Computed values

Compound & Space group & System & Theory & Ionization energy [eV] \\
\hline
Na2LiGaAs2 & Cmce & (110) surface, 9.2 Å film & HSE06@PBE & 4.43 \\